First-principles data

[r2SCAN+rVV10] non-crystalline LaAlO3, reaction La-O + H2O → La-OH + H-O of one molecule with one La-O bond, at one 2.67 Å bond picked as typical, with the attacked La bonded to 7 O, and the leaving O to 1 Al and 3 La at angles of 100°, 102° and 103° to the bond, in the product (remark: a learned potential made the glass; other bonds change too; the molecule falls apart with no barrier): distance between the attacked La and the leaving O = 4.26 Å, distance between the attacked La and the O of the molecule = 2.83 Å, distance of the transferred hydrogen atom from the molecule's oxygen atom = 3.40 Å, distance d(O–H) between the leaving and transferred atoms = 0.99 Å
[r2SCAN+rVV10] non-crystalline La2Si2O7, reaction La-O + H2O → La-OH + H-O of one molecule with one La-O bond, at one 2.51 Å bond picked as typical, with the attacked La bonded to 7 O, and the leaving O to 1 Si and 2 La at angles of 97° and 136° to the bond, in the product (remark: a learned potential made the glass; other bonds change too): distance between the attacked La and the leaving O = 3.95 Å, distance between the attacked La and the O of the molecule = 2.27 Å, distance of the transferred hydrogen atom from the molecule's oxygen atom = 3.38 Å, distance d(O–H) between the leaving and transferred atoms = 1.00 Å